First-principles data

isolated neutral Ca–Kr atom pair, lowest electronic state found, relative to the separate atoms by scalar-relativistic PBE0 (remark: not checked against measurements) => potential energy of interaction with the atoms 0.25 Å apart 7857.6 eV, potential energy of interaction with the atoms 0.3 Å apart 5135.1 eV, potential energy of interaction with the atoms 0.35 Å apart 3561.2 eV, potential energy of interaction with the atoms 0.4 Å apart 2549.7 eV, potential energy of interaction with the atoms 0.45 Å apart 1800.2 eV, potential energy of interaction with the atoms 0.5 Å apart 1304.8 eV